monoclinic Lu6Y4Te15 (C2/m, monoclinic) (temperature: 300, carriers: electrons, doping: 19) was studied in strained cells' stresses (r2SCAN+D4), where its longitudinal modulus, as AMSET was given it equals 50 GPa.